First-principles data

According to DFT-PBEsol, hafnium niobium titanium oxide (HfNb2TiO8) (Cmm2) ((010)-plane biaxial strain: +4.5%) (remark: doubtful: the average over energy may be far from the value at the Fermi level itself, and can even change the other way) has a DOS near EF (about ±0.4 eV) of 0.475 states/eV per atom.
According to DFT (LDA), molybdenum tin sulfide (Mo3SnS8) (Pmm2) has a DOS near EF (about ±0.4 eV) of 0.225 states/eV per atom.